Computed values

optPBE-vdW predicts that Zr₅NbC₆ (zirconium niobium carbide) (C2/m, No. 12) (remark: doubtful: it includes the strain energy of another functional's geometry) has a formation energy of -0.96 eV per atom.
hybrid DFT (HSE06) gives Li₃SbNi₂O₆ (C2/m, No. 12) a formation energy of -1.79 eV per atom.
r2SCAN+rVV10 predicts that SrNi₂ZnF₈ (strontium nickel zinc fluoride) (Cmmm, No. 65) has a formation energy of -2.77 eV per atom.
SevenNet-l3i5 (machine-learned potential) predicts that Na₃InSb₂ (sodium indium antimonide) (P2₁/c, No. 14) has a formation energy of -0.40 eV per atom.
vdW-DF-C09 predicts that Ni4InSb (Cmcm) (remark: doubtful: it includes the strain energy of another functional's geometry) has a formation energy of -0.09 eV per atom.
r2SCAN+rVV10 predicts that Li6AgPdGa4Al6 (P-62m) has a formation energy of -0.31 eV per atom.
WC predicts that YSeF (P6̄m2, No. 187) has a formation energy of -2.92 eV per atom.
DFT (r2SCAN) predicts that the Ti-Ta-Ru-Al compound TiTa₂Ru₄Al (P4/mmm, No. 123) has a formation energy of -0.68 eV per atom.
DFT (r2SCAN) predicts that NbMoW₄CN₅ (Pm, No. 6) has a formation energy of -0.44 eV per atom.
hybrid DFT (HSE06) predicts that ordered Cd₀.₅Zn₀.₅SnAs₂ (I4̄, No. 82) (remark: doubtful: it includes the strain energy of another functional's geometry) has a formation energy of -0.23 eV per atom.
SG4 predicts that Nb2Sn3S7Se3 (Cm) (remark: doubtful: it includes the strain energy of another functional's geometry) has a formation energy of -0.57 eV per atom.
PET-OMAD-S (machine-learned potential) gives HfTa₄C₃N (Cm, No. 8) a formation energy of -0.87 eV per atom.
DFT (r2SCAN) gives Co8Al (I4/mmm) a formation energy of -0.10 eV per atom.
mBEEF gives ordered CuIn₀.₅Ga₁.₅Te₄ (F222, No. 22) (remark: doubtful: it includes the strain energy of another functional's geometry) a formation energy of -0.27 eV per atom.
hybrid DFT (HSE06) predicts that the Fe-Pt-Ni compound FePtNi₂ (I4̄m2, No. 119) (remark: doubtful: it includes the strain energy of another functional's geometry) has a formation energy of -0.35 eV per atom.
MACE-MPA-0 (machine-learned potential) gives MgAg2SnSe4 (I-42m) a formation energy of -0.50 eV per atom.